Simulation summary

1. ZrAuIn (No. 194): optB88-vdW calculated band-gap energy 0.00 eV
2. Y2ScRh3Ni3In3 (Imm2), +0.5% biaxial strain in the (010) plane: GGA-PBEsol volume per atom 16.7 Å3/atom
3. Ti2ZrZn (No. 99): GGA-PBEsol directionally averaged resistivity–mean free path product 11.15 10⁻¹⁶ Ω m², basal-plane ρλ 9.480 10⁻¹⁶ Ω m², product of resistivity and electron mean free path along the c direction 17.23 10⁻¹⁶ Ω m², ν (Hill average) 0.333, longitudinal sound velocity vl (polycrystalline) 5.321 km/s, vt (polycrystal) 2.664 km/s
4. In4P3Sb (No. 38), under biaxial strain of +0.75% in the (100) plane: SOGGA (remark: without LO-TO splitting) ω_max(Γ) 303 cm⁻¹
5. RbFeO6Cl (No. 149): PBEsol+U+SOC magnetic moment 0.22 μB per atom
6. NaCaP (No. 189): GGA-PBEsol electron effective mass m* 0.26 m₀
7. W2CoRh (No. 25): PET-OMat-S (machine-learned potential) volume per atom 14.1 Å3/atom
8. InAsO3 (No. 160): PET-MAD-S 1.6 (machine-learned potential) volume per atom 15.5 Å3/atom
9. Ge3S2Se3Te (No. 156): rVV10 volume per atom 23.5 Å3/atom
10. YCuSi (No. 129): r²SCAN ρ 5.451 g/cc, average nearest-neighbor distance 2.636 Å, cell length a 4.086 Å, unit-cell edge length c 6.587 Å, mean distance between the copper site and the 4 closest atoms 2.497 Å
11. greenockite (cadmium monosulfide): PET-OMat-S+D3(BJ) (machine-learned potential) lowest optical-branch frequency at the BZ center (negative for an imaginary mode) 40.42 cm⁻¹, direction-averaged lattice contribution to the thermal conductivity at 300 K 12.93 W/m-K, κL perpendicular to c at 300 K 12.24 W/m-K, lattice contribution to the c-axis thermal conductivity at 300 K 14.29 W/m-K, average lattice thermal conductivity of the isotopically pure crystal at 300 K 13.57 W/m-K [experiment: thermal conductivity = 20 W/(m K) (300 K, approximate), thermal conductivity = 14 W/(m K) (greenockite, in the basal plane), thermal conductivity = 20 W/(m K) (along c, 300 K)]
12. Nb3VCN2 (No. 71): r²SCAN formation enthalpy -0.94 eV/atom